When cobalt disilicide (CoSi<sub>2</sub>) (Fm-3m) (fluorite structure, [111] tension superimposed on a constant hydrostatic tension of 2 GPa, other stress components relaxed, stress and strain relative to the hydrostatic state) is calculated with RPBE (remark: past the first instability in r2SCAN), the σ<sub>true</sub> at 25% tensile strain is 27.7 GPa, the σ<sub>true</sub> at 27.5% tensile strain is 28.9 GPa, the σ<sub>true</sub> at 30% tensile strain is 29.6 GPa, the σ<sub>true</sub> at 32.5% tensile strain is 29.6 GPa, the σ<sub>true</sub> at 35% tensile strain is 29.1 GPa and the σ<sub>true</sub> at 37.5% tensile strain is 27.7 GPa. When tantalum(III) nitride (TaN) (P-6m2) (WC structure, uniaxial tensile stress along [0001] superimposed on a constant 8 GPa hydrostatic pressure, stress and strain measured from the pressurized state) is calculated with DFT-PBEsol (remark: past the first instability in r2SCAN), the σ<sub>true</sub> at 32.5% tensile strain is 128.4 GPa, the σ<sub>true</sub> at 35% tensile strain is 126.9 GPa and the σ<sub>true</sub> at 37.5% tensile strain is 123.8 GPa. We ran DFT-PBEsol on aluminium nitride (AlN) (P6<sub>3</sub>mc) (wurtzite, uniaxial tension along [2-1-13], all other stress components relaxed) and found that its σ<sub>true</sub> at 1% tensile strain is 2.87 GPa, its σ<sub>true</sub> at 2.5% tensile strain is 7.07 GPa, its σ<sub>true</sub> at 5% tensile strain is 13.8 GPa, its σ<sub>true</sub> at 7.5% tensile strain is 20.0 GPa, its σ<sub>true</sub> at 10% tensile strain is 25.6 GPa and its σ<sub>true</sub> at 12.5% tensile strain is 30.6 GPa. When SrTiO3 (Pm-3m) (cubic perovskite structure, in tension along [110], other stresses relaxed) is calculated with DFT-r2SCAN (remark: in r2SCAN the structure is unstable, or nearly so, even before it's strained; run without spin, though a magnetic state lies lower at the highest stress), the σ<sub>true</sub> at 15% tensile strain is 34.8 GPa, the σ<sub>true</sub> at 17.5% tensile strain is 38.8 GPa, the σ<sub>true</sub> at 20% tensile strain is 42.4 GPa, the σ<sub>true</sub> at 22.5% tensile strain is 45.6 GPa, the σ<sub>true</sub> at 25% tensile strain is 48.4 GPa and the σ<sub>true</sub> at 27.5% tensile strain is 50.8 GPa. We ran DFT-PBEsol on molybdenum (Mo) (Im-3m) (tensile loading in the [111] direction, uniaxial stress state) and found that its σ<sub>true</sub> at 15% tensile strain is 25.9 GPa, its σ<sub>true</sub> at 17.5% tensile strain is 28.5 GPa and its σ<sub>true</sub> at 20% tensile strain is 30.7 GPa. We ran DFT-r2SCAN on elemental tantalum (Ta) (Im-3m) (under uniaxial strain perpendicular to (100), in-plane lattice parameters fixed) (remark: past the first instability in r2SCAN) and found that its σ<sub>true</sub> at 21% tensile strain is 30.4 GPa, its σ<sub>true</sub> at 24% tensile strain is 31.9 GPa, its σ<sub>true</sub> at 27% tensile strain is 32.8 GPa, its σ<sub>true</sub> at 30% tensile strain is 33.5 GPa, its σ<sub>true</sub> at 33% tensile strain is 33.6 GPa and its σ<sub>true</sub> at 36% tensile strain is 33.8 GPa. We ran DFT-r2SCAN on a periodically ordered alloy containing 1 Ge_Si per 2 Si lattice sites in elemental silicon (Si) (Fd-3m) (neutral SiGe supercell, space group F-43m, uniaxial tension along [111], all other stress components relaxed) and found that its σ<sub>true</sub> at 15% tensile strain is 17.5 GPa, its σ<sub>true</sub> at 17.5% tensile strain is 17.9 GPa, its σ<sub>true</sub> at 20% tensile strain is 17.8 GPa and its σ<sub>true</sub> at 22.5% tensile strain is 16.8 GPa. When gallium monoarsenide (GaAs) (F-43m) (under uniaxial strain perpendicular to (100), in-plane lattice parameters fixed) is calculated with DFT-PBEsol, the σ<sub>true</sub> at 36% tensile strain is 18.4 GPa, the σ<sub>true</sub> at 39% tensile strain is 18.1 GPa and the σ<sub>true</sub> at 42% tensile strain is 17.8 GPa. We ran RPBE on NiSi (Pnma) (MnP-type structure, axes b < a < c, in tension along [010], other stresses relaxed) (remark: not well converged with the k-mesh, so an early peak may not be real) and found that its σ<sub>true</sub> at 1% tensile strain is 0.73 GPa, its σ<sub>true</sub> at 2.5% tensile strain is 2.01 GPa, its σ<sub>true</sub> at 5% tensile strain is 4.30 GPa, its σ<sub>true</sub> at 7.5% tensile strain is 7.16 GPa, its σ<sub>true</sub> at 10% tensile strain is 9.51 GPa and its σ<sub>true</sub> at 10.6% tensile strain is 9.55 GPa. When trisilicon tetranitride (Si<sub>3</sub>N<sub>4</sub>) (P6<sub>3</sub>/m) (β-Si<sub>3</sub>N<sub>4</sub> structure, uniaxial tensile stress along [2-1-10]) is calculated with DFT-PBEsol, the σ<sub>true</sub> at 1% tensile strain is 3.14 GPa, the σ<sub>true</sub> at 2.5% tensile strain is 7.94 GPa, the σ<sub>true</sub> at 5% tensile strain is 16.0 GPa, the σ<sub>true</sub> at 7.5% tensile strain is 23.9 GPa, the σ<sub>true</sub> at 10% tensile strain is 31.6 GPa and the σ<sub>true</sub> at 12.5% tensile strain is 38.7 GPa. When gold dialuminide (AuAl<sub>2</sub>) (Fm-3m) (CaF2-type, under uniaxial tensile stress along [100]) is calculated with DFT-r2SCAN, the σ<sub>true</sub> at 15% tensile strain is 10.9 GPa. When titanium(III) nitride (TiN) (Fm-3m) (pulled along [111] under a steady isostatic pressure of 4 GPa, otherwise free to deform, stress and strain zeroed after pressurization) is calculated with RPBE, the σ<sub>true</sub> at 1% tensile strain is 4.15 GPa, the σ<sub>true</sub> at 2.5% tensile strain is 10.3 GPa, the σ<sub>true</sub> at 5% tensile strain is 20.1 GPa, the σ<sub>true</sub> at 7.5% tensile strain is 29.6 GPa, the σ<sub>true</sub> at 10% tensile strain is 38.7 GPa and the σ<sub>true</sub> at 12.5% tensile strain is 47.3 GPa. When aluminum(III) oxide (Al<sub>2</sub>O<sub>3</sub>) (R-3c) (α-Al2O3 structure type, uniaxial deformation normal to the (11-20) plane, no Poisson relaxation) is calculated with DFT-PBEsol, the σ<sub>true</sub> at 1.2% tensile strain is 5.47 GPa, the σ<sub>true</sub> at 3% tensile strain is 13.1 GPa, the σ<sub>true</sub> at 6% tensile strain is 24.0 GPa, the σ<sub>true</sub> at 9% tensile strain is 32.5 GPa and the σ<sub>true</sub> at 12% tensile strain is 37.8 GPa. We ran RPBE on carbon (C) (Fd-3m) (pulled along [100] under a steady isostatic pressure of 4 GPa, otherwise free to deform, stress and strain zeroed after pressurization) and found that its σ<sub>true</sub> at 30% tensile strain is 195.9 GPa. We ran DFT-r2SCAN on CdTe (F-43m) (in tension along [110], other stresses relaxed) and found that its σ<sub>true</sub> at 26.2% tensile strain is 4.84 GPa and its σ<sub>true</sub> at 27.5% tensile strain is 4.72 GPa.